DFT-PBE run on Cl2 Gd2 H1 N1 [Pccm] finished: formation energy from the elements = -1.73 eV/atom